Calculated properties

Task: estimate the WC result for antimony-site bismuth in Hf₆InSb (Pm-3) (1/4 substitution) (remark: doubtful: it includes the strain energy of another functional's geometry).
Answer: substitution energy 0.8 eV

Q: What does HSE06 give for Sb substituting for Ti in CaTi2O4 (Cmcm) (1 in 12) (remark: doubtful: the cell isn't fully relaxed)?
A: The substitution energy is 7.0 eV.

Task: estimate the BEEF-vdW result for Sr substituting for Nb in 1T-NbSe2 (P-3m1) (1 in 9) (remark: doubtful: it includes the strain energy of another functional's geometry).
Answer: substitution energy 0.5 eV

Task: estimate the r²SCAN+D3(BJ)-ATM result for iridium-site tin in CuIrS₂ (P2₁/m) (1/8 substitution).
Answer: substitution energy 0.5 eV

Task: estimate the MACE-MPA-0+D3(BJ) (machine-learned potential) result for mercury-site bismuth (next to 1 S and 3 Se) in Cd₄Hg₂S₅Se (P3m1) (1/6 substitution).
Answer: substitution energy 0.4 eV

Task: estimate the rev-vdW-DF2 result for antimony-site gallium in Sr₄Bi₂Sb (I-42d) (1/4 substitution) (remark: doubtful: it includes the strain energy of another functional's geometry).
Answer: substitution energy 1.5 eV

Q: What does PBEsol+D3(BJ) give for gallium-site silicon (site 1 of 2) in Ga₄Al₃P₇ (Imm2) (1/8 substitution) (remark: doubtful: it includes the strain energy of another functional's geometry)?
A: The substitution energy is 1.1 eV.

Task: estimate the LDA result for Sn substituting for Si (site 3 of 5) in 15R-SiC (R3m) (1 in 20) (remark: doubtful: it includes the strain energy of another functional's geometry).
Answer: substitution energy 3.1 eV

Q: What does BLYP give for gallium-site tin (4-fold site) in Sr₂Pt₄Ga₃Bi (C222) (1/9 substitution) (remark: doubtful: it includes the strain energy of another functional's geometry)?
A: The substitution energy is 0.3 eV.

Task: estimate the LDA result for magnesium-site cadmium in Mg₂C₃ (C2/m) (1/24 substitution) (remark: doubtful: it includes the strain energy of another functional's geometry).
Answer: substitution energy 2.3 eV

Q: What does HSE06 give for selenium-site tellurium (site 1 of 4) in GeBi₄Se₇ (P-3m1) (1/21 substitution) (remark: doubtful: it includes the strain energy of another functional's geometry)?
A: The substitution energy is 0.5 eV.

Task: estimate the r²SCAN+D3(BJ) result for sulfur-site bismuth in Ag₂CdSnS₄ (I-42m) (1/16 substitution).
Answer: substitution energy 2.1 eV